formula; case; method; remark; molecular adsorption energy (negative if bound) [eV]
wurtzite-phase ZnO(0001) hydroxylated to a coverage of 5.6 bridge-bonded OH per nm²; MoOCl4 adsorbed, 1.08 nm² of surface per supercell; ωB97M-V//r²SCAN+rVV10; "not checked against measurements; a lower, reacted state exists; includes a rearrangement of the surface; the polar slab has an unscreened field"; -3.49
amorphous SiO2 surface with 4.1 OH per nm², after Ru(cymene)(chd) adsorption via H transfer from O-H* to chd, giving O-Ru(cymene)(chd·H)*; H2 adsorbed, 1.45 nm² of surface per supercell; HSE06-D3(BJ)//r²SCAN+rVV10; "not checked against measurements; one patch of a glass that a learned potential made; the precursor's own reaction is doubtful; the slab has a lower form"; -0.16
pristine Ru(0001); dimethylbis(methylcyclopentadienyl)hafnium adsorbed, 1.57 nm² of surface per supercell; r²SCAN+rVV10; the adsorbed molecule has a nearly broken bond; -3.03
bare (100) face of TiN; "WOCl4 adsorbed on a full inhibitor layer of aniline (bound by aniline → C6H6N* + ½ H2; 4.5 per nm²), less one molecule per cell,, 1.78 nm² of surface per supercell"; optB88-vdW//r²SCAN+rVV10; not checked against measurements; -3.31